According to GGA-PBEsol, Ge3Si5 (space group Pmm2) (+1.5% biaxial strain in the (001) plane) has a calculated lowest direct bandgap of 0.315 eV.

According to rVV10, O2 Sn1 Zn1 (space group P4mm, no. 99) has an enthalpy of formation of -1.26 eV/atom.

At the r2SCAN+rVV10 level, Hf1 O8 Sn3 (space group I-42m, no. 121) (5 GPa) shows a calculated lowest direct bandgap of 2.830 eV.

At the GGA-PBE level, SnC2Si9 (space group P3) (+1% biaxial strain in the (0001) plane) shows an out-of-plane strain normal to (0001) of -0.337 %.

At the r²SCAN level, Ca1 O6 Pb1 Sr1 Ti1 (space group I-4, no. 82) (-2.25% equibiaxial strain in (001)) shows a V/N of 12.5 A^3/atom.

According to GGA-PBE, corundum-type Rh2O3 (-0.8% equibiaxial strain in (0001)) has a directionally averaged hole effective mass (harmonic mean) of 2.517 m_0, an elastic strain energy of 1.348 meV atom⁻¹ and a mean biaxial stress (tension positive) of -2.496 GPa.

At the GGA-PBEsol level, Au4 Cd6 Rb1 (space group P-6m2, no. 187) shows a V/N of 22.2 A^3/atom.

At the MACE-MPA-0 (machine-learned potential) level, normal spinel MgIn2O4 (5 GPa) shows a V/N of 12.7 A^3/atom.

According to GGA-PBE, HfNbO4 (space group R-3m) (+2.4% uniaxial strain along [0001]) has a V/N of 10.7 A^3/atom.

According to LDA, a sheet of Ge1 S1 (remark: without LO-TO splitting) has a highest optical phonon frequency at Γ of 330 cm-1.

According to GGA-PBEsol, Al3GaP4 (space group P-43m) (-1.5% uniaxial strain along [001]) has a static dielectric constant ε_0 of 11.0.

According to LDA, ordered AlP0.5As0.25Sb0.25 (space group Cm, no. 8) has a directionally averaged hole effective mass (harmonic mean) of 0.243 m_0.

At the GGA-PBEsol level, Cr1 Mo5 N8 W2 (space group Pm, no. 6) (-1% axial strain in the [010] direction) shows a V/N of 9.6 A^3/atom.

According to PET-OMAD-S (machine-learned potential), B2 In2 N3 Sb1 (space group Amm2, no. 38) (remark: doubtful: it relaxed to a cell whose proportions differ from the given one's by over 8%) has a V/N of 24.1 A^3/atom.

According to SevenNet-l3i5 (machine-learned potential), NaCuTaNbO6 (space group R3) (remark: without LO-TO splitting) has a highest optical phonon frequency at Γ of 847 cm-1.

Measurements on In1 Se1 (phase not stated) find a density of 5.55 g/cm³. According to GGA-PBEsol, In1 Se1 (space group Pnnm, no. 58) has a ρ_calc of 6.307 g/cc, a ⟨d_NN⟩ of 2.644 Å, a unit-cell edge length a of 4.471 Å, a unit-cell parameter b of 11.05 Å, a c of 4.130 Å and an avg. NN distance at the Se site (3 neighbors) of 2.690 Å.

At the GGA-PBEsol level, Al1 C1 Cr1 Ti1 (space group P3m1, no. 156) (6 GPa) shows a volumetric strain of -3.216 %.

According to MACE-MPA-0 (machine-learned potential), As1 Ga3 P2 (space group P3m1, no. 156) (at the lattice parameters of In3P2As) has an elastic constant C44 of 25.61 GPa, a Poisson's ratio (Voigt–Reuss–Hill average) of -0.021, a longitudinal sound velocity v_l (polycrystalline) of 3.934 km s⁻¹, a S-wave velocity of the polycrystalline material of 2.809 km s⁻¹ and a Debye characteristic temperature from elastic data of 299.5 K.

According to optB86b-vdW, Hf1 Mo1 Se4 (space group P-3m1, no. 164) (remark: doubtful: it includes the strain energy of another functional's geometry) has an enthalpy of formation of -0.86 eV/atom.

At the LDA level, YAg3C (space group Pm-3m) (on the lattice of ScAg3C) shows a frequency of the lowest Γ-point optical mode (negative values denote imaginary frequencies) of -68.69 cm-1.

At the GGA-PBE level, ordered Sn0.5Ge0.5C7 (space group Amm2, no. 38) shows a directionally averaged hole effective mass (harmonic mean) of 0.413 m_0.

At the GGA-PBE level, Al2 La1 O6 Y1 (space group R32, no. 155) (-1.6% equibiaxial strain in (0001)) shows an electron effective mass m* of 1.19 m_0.

According to EAM (force field), Co3NiFe4 (space group Im-3m) (-3% uniaxial strain along [001]) has an elastic strain energy of 1.925 meV atom⁻¹ and a uniaxial normal stress (compression negative) of -1.787 GPa.

At the r²SCAN level, Ag3 Bi1 In3 Sb1 (space group Pm, no. 6) shows a V/N of 24.7 A^3/atom.

According to HSE06@PBE, ordered AlSe0.5S0.5 (space group Pmn21, no. 31) has a calculated lowest direct bandgap of 2.576 eV.

At the PET-OMat-S (machine-learned potential) level, O4 Ta1 V1 (space group P-4m2, no. 115) (3 GPa) shows a V/N of 10.2 A^3/atom.

At the r²SCAN level, ordered Hf0.25Ti0.25Zr0.5S2 (space group C2/m, no. 12) shows an enthalpy of formation of -1.72 eV/atom.

In the lab, GaSb (F-43m) shows an electron mass of 0.042 m_e (averaged). At the r2SCAN+D4 level, zinc-blende GaSb (space group F-43m, no. 216) shows an electron effective mass m* of 0.03 m_0.

At the GGA-PBEsol level, a sheet of Cd1 Mo1 O6 Se1 (+3% in-plane biaxial strain) shows an electron affinity of 5.23 eV.

At the GGA-PBE level, Cr2 Hf1 Pd9 (space group I4/mmm, no. 139) shows an enthalpy of formation of -0.33 eV/atom.

At the PET-OMAD-S (machine-learned potential) level, ordered In0.5Al0.5N (space group P3m1, no. 156) (-1% equibiaxial strain in (0001)) shows a V/N of 12.7 A^3/atom.

At the GGA-PBE level, Na6SbBi (space group P-6m2) (remark: doubtful) shows a Voigt–Reuss–Hill shear modulus of 10.64 GPa, a Young's modulus (Voigt–Reuss–Hill average) of 26.49 GPa, an elastic constant C11 of 36.42 GPa, an elastic constant C12 of 14.86 GPa, an elastic constant C13 of 3.32 GPa and an elastic constant C33 of 40.38 GPa.